Computed values

| Formula | System | Functional | Remark | ΔE_relax (anion, neutral geometry → anion geometry) [eV] |
|---|---|---|---|---|
| gaseous IrI2 | name: iridium diiodide | ωB97M-V//ωB97X-D3(BJ) | - | -0.13 |
| gaseous CoHF | name: fluorohydridocobalt | ωB97M-V//ωB97X-D3(BJ) | - | -0.03 |
| gaseous W(PF3)2 | name: bis(trifluorophosphine)tungsten | ωB97M-V//ωB97X-D3(BJ) | spin-contaminated | -0.20 |
| gaseous ZrClI | name: chloroiodozirconium | ωB97M-V//ωB97X-D3(BJ) | a ground state's spin is unsure | -0.16 |